{"compound": "C16H12N2O8PtS4", "space_group": "P-1", "system": "under 8 GPa", "method": "TM", "electron effective mass [m₀]": 0.98}